First-principles data

| compound | space group | theory | G$_{VRH}$ [GPa] | VRH Young's modulus [GPa] | elastic stiffness coefficient c$_{11}$ [GPa] | elastic stiffness coefficient c$_{12}$ [GPa] | elastic stiffness coefficient c$_{13}$ [GPa] | elastic stiffness coefficient c$_{33}$ [GPa] |
|---|---|---|---|---|---|---|---|---|
| CrCoSeTe | P3m1 | MACE-MPA-0 (machine-learned potential) | 26.09 | 70.14 | 115.3 | 63.01 | 53.35 | 106.5 |